First-principles data

| Crystal | Symmetry | System | Theory | Remark | Result |
|---|---|---|---|---|---|
| Li3LuSc2Te6 | P-31m | - | r2SCAN | - | density ρ 5.467 g/cc; average nearest-neighbor distance ⟨dNN⟩ 2.968 Å; unit cell dimension a 7.243 Å; c lattice constant 7.028 Å; average bond length from Lu to its 6 closest atoms 3.003 Å; average bond length from Sc to its 6 closest atoms 2.950 Å |
| TaRhNiAu | I-4m2 | - | r2SCAN | - | density ρ 15.37 g/cc; average nearest-neighbor distance ⟨dNN⟩ 2.723 Å; unit cell dimension a 3.936 Å; c lattice constant 7.528 Å; Au-site bond length averaged over the 12 nearest neighbours 2.743 Å |
| Ta2CoRu5 | I4/mmm, No. 139 | - | r2SCAN | - | density ρ 13.63 g/cc; average nearest-neighbor distance ⟨dNN⟩ 2.711 Å; unit cell dimension a 5.427 Å; c lattice constant 7.662 Å; average bond length from Co to its 12 closest atoms 2.712 Å; average bond length from Ru to its 12 closest atoms 2.712 Å |
| In4N2PBi | P3m1, No. 156 | - | r2SCAN | - | density ρ 6.641 g/cc; average nearest-neighbor distance ⟨dNN⟩ 2.372 Å; unit cell dimension a 3.583 Å; c lattice constant 16.36 Å; Bi-site bond length averaged over the 4 nearest neighbours 3.424 Å |
| Sn7Si3C4 | R3m, No. 160 | - | PBEsol | - | density ρ 5.928 g/cc; average nearest-neighbor distance ⟨dNN⟩ 2.253 Å; unit cell dimension a 3.348 Å; c lattice constant 83.38 Å; average Sn-site bond length (first coordination sphere) 2.605 Å |
| TiRuIrAl | F-43m | - | r2SCAN | - | density ρ 10.98 g/cc; average nearest-neighbor distance ⟨dNN⟩ 2.624 Å; average bond length from Ir to its 8 closest atoms 2.624 Å |
| HfZrMo2Si2 | I4mm, No. 107 | - | r2SCAN | - | density ρ 8.450 g/cc; average nearest-neighbor distance ⟨dNN⟩ 2.687 Å; unit cell dimension a 3.772 Å; c lattice constant 14.30 Å; Mo-site bond length averaged over the 8 nearest neighbours 2.666 Å |
| HfZrRuZn | I4/mmm, No. 139 | - | r2SCAN | - | density ρ 10.29 g/cc; average nearest-neighbor distance ⟨dNN⟩ 2.825 Å; unit cell dimension a 4.600 Å; c lattice constant 13.30 Å; Zr-site bond length averaged over the 14 nearest neighbours 3.026 Å |
| Mg7In | P-6m2, No. 187 | - | r2SCAN | - | density ρ 2.632 g/cc; average nearest-neighbor distance ⟨dNN⟩ 3.139 Å |
| HfW4Se10 | P-3m1, No. 164 | - | r²SCAN+rVV10 | - | density ρ 8.793 g/cc; average nearest-neighbor distance ⟨dNN⟩ 2.566 Å; unit cell dimension a 3.428 Å; c lattice constant 31.62 Å; W-site bond length averaged over the 6 nearest neighbours 2.555 Å |
| Sr5CaAg4In2 | C2/m, No. 12 | - | r2SCAN | - | density ρ 5.248 g/cc; average nearest-neighbor distance ⟨dNN⟩ 3.286 Å; unit cell dimension a 11.13 Å; b 7.720 Å; c lattice constant 8.844 Å; interaxial angle β in the conventional cell 108.4 degrees |
| CaCu2Al | P63/mmc | - | r2SCAN | - | density ρ 4.195 g/cc; average nearest-neighbor distance ⟨dNN⟩ 2.564 Å; unit cell dimension a 4.220 Å; c lattice constant 9.964 Å; Ca-site bond length averaged over the 14 nearest neighbours 3.286 Å |
| CaAuCu4 | F-43m | - | r2SCAN | - | density ρ 9.175 g/cc; average nearest-neighbor distance ⟨dNN⟩ 2.638 Å; unit cell dimension a 7.085 Å; Au-site bond length averaged over the 16 nearest neighbours 2.969 Å |
| SrNiGe | P4/nmm, No. 129 | - | r2SCAN | - | density ρ 5.535 g/cc; average nearest-neighbor distance ⟨dNN⟩ 2.653 Å; unit cell dimension a 4.250 Å; c lattice constant 7.274 Å; Sr-site bond length averaged over the 10 nearest neighbours 3.258 Å |
| CoAuIn | Imma, No. 74 | - | PBEsol | - | density ρ 11.55 g/cc; average nearest-neighbor distance ⟨dNN⟩ 2.598 Å; unit cell dimension a 5.539 Å; b 6.510 Å; c lattice constant 5.910 Å; Co-site bond length averaged over the 10 nearest neighbours 2.632 Å |
| Sc6AlN7 | I4/mmm, No. 139 | - | HSE06 | - | density ρ 4.281 g/cc; average nearest-neighbor distance ⟨dNN⟩ 2.159 Å; unit cell dimension a 3.147 Å; c lattice constant 30.91 Å; Al-site bond length averaged over the 6 nearest neighbours 2.168 Å |
| AuLi4 | I4/mmm, No. 139 | - | r2SCAN | - | density ρ 4.316 g/cc; average nearest-neighbor distance ⟨dNN⟩ 2.698 Å; unit cell dimension a 3.347 Å; c lattice constant 15.44 Å; average Li-site bond length (first coordination sphere) 3.026 Å |
| CaAl2C2 | P-3m1, No. 164 | - | r2SCAN | - | density ρ 3.022 g/cc; average nearest-neighbor distance ⟨dNN⟩ 2.182 Å; unit cell dimension a 3.461 Å; c lattice constant 6.256 Å; Ca-site bond length averaged over the 18 nearest neighbours 3.065 Å |
| L12 CrPd3 | Pm-3m, No. 221 | - | r2SCAN | not the ground state | density ρ 10.46 g/cc; average nearest-neighbor distance ⟨dNN⟩ 2.752 Å; unit cell dimension a 3.891 Å; Cr-site bond length averaged over the 12 nearest neighbours 2.752 Å |
| TiIrPtAu | Pmmm, No. 47 | - | r2SCAN | - | density ρ 17.17 g/cc; average nearest-neighbor distance ⟨dNN⟩ 2.741 Å; unit cell dimension a 3.808 Å; b 3.944 Å; c lattice constant 4.069 Å; Au-site bond length averaged over the 12 nearest neighbours 2.787 Å |
| K4SiGeP4 | I222, No. 23 | - | HSE06 | - | density ρ 2.263 g/cc; average nearest-neighbor distance ⟨dNN⟩ 2.710 Å; unit cell dimension a 6.230 Å; b 6.904 Å; c lattice constant 13.00 Å; P-site bond length averaged over the 2 nearest neighbours 2.310 Å |
| KHClI | Pm | at 4 GPa | r2SCAN | - | density ρ 3.346 g/cc; average nearest-neighbor distance ⟨dNN⟩ 2.004 Å; shortest K–X distance (X in the first shell) 3.116 Å; longest K–X distance (X = first-shell neighbor) 3.440 Å; change in cell volume -32.27 % |
| Ba2AsCl | P4/mmm, No. 123 | - | r2SCAN | - | density ρ 4.442 g/cc; average nearest-neighbor distance ⟨dNN⟩ 3.236 Å; unit cell dimension a 4.716 Å; c lattice constant 6.472 Å; Ba-site bond length averaged over the 6 nearest neighbours 3.302 Å |
| Rb2PdTe2 | Immm | - | r2SCAN | - | density ρ 4.965 g/cc; average nearest-neighbor distance ⟨dNN⟩ 3.075 Å; unit cell dimension a 4.052 Å; b 8.171 Å; c lattice constant 10.76 Å; Te-site bond length averaged over the 2 nearest neighbours 2.671 Å |
| BaMgO2 | Pmma, No. 51 | - | r2SCAN | - | density ρ 4.303 g/cc; average bond length from Ba to its 6 closest atoms 2.668 Å |
| Pt2Fe7 | P-31m, No. 162 | - | r2SCAN | - | density ρ 11.04 g/cc; average nearest-neighbor distance ⟨dNN⟩ 2.539 Å; unit cell dimension a 4.692 Å; c lattice constant 6.163 Å |
| Ti3N4 | C2/m, No. 12 | - | r2SCAN | - | density ρ 4.439 g/cc; average nearest-neighbor distance ⟨dNN⟩ 2.006 Å; unit cell dimension a 9.861 Å; b 2.977 Å; c lattice constant 5.244 Å; interaxial angle β in the conventional cell 104.1 degrees |
| ZrTi2RuN4 | R3m | - | r2SCAN | - | density ρ 6.974 g/cc; average nearest-neighbor distance ⟨dNN⟩ 2.129 Å; unit cell dimension a 3.141 Å; c lattice constant 28.77 Å; Ru-site bond length averaged over the 6 nearest neighbours 2.147 Å |
| MgAgSeSO6 | Cm, No. 8 | - | r2SCAN | - | density ρ 3.972 g/cc; average nearest-neighbor distance ⟨dNN⟩ 1.700 Å; unit cell dimension a 8.237 Å; b 5.323 Å; c lattice constant 6.480 Å; interaxial angle β in the conventional cell 93.35 degrees |
| Cu6AlGa | P-6m2 | - | r2SCAN | - | density ρ 8.198 g/cc; average nearest-neighbor distance ⟨dNN⟩ 2.565 Å; unit cell dimension a 5.166 Å; c lattice constant 4.189 Å; Al-site bond length averaged over the 12 nearest neighbours 2.579 Å |
| BaCo2Si2 | I4/mmm, No. 139 | - | r2SCAN | - | density ρ 5.536 g/cc; average nearest-neighbor distance ⟨dNN⟩ 2.462 Å; unit cell dimension a 3.900 Å; c lattice constant 12.28 Å; Ba-site bond length averaged over the 16 nearest neighbours 3.520 Å |
| Co4Mn3Fe | Im-3m, No. 229 | - | r2SCAN | - | density ρ 8.265 g/cc; average nearest-neighbor distance ⟨dNN⟩ 2.460 Å; unit cell dimension a 5.681 Å; average bond length from Fe to its 8 closest atoms 2.460 Å; average bond length from Mn to its 8 closest atoms 2.460 Å |